Simulation summary

According to r²SCAN+rVV10 on rescaled r²SCAN geometries, S_i in AlN2Ti [I4_1/amd, #141] (minimum-energy position, for H2S decomposing to dissolved S and free H2) (remark: not checked against measurements; the small cell strains the interstitial, raising its energy) has a solution energy (without zero-point energy) of 6.31 eV and a solution energy (with zero-point energy from r2SCAN) of 6.25 eV.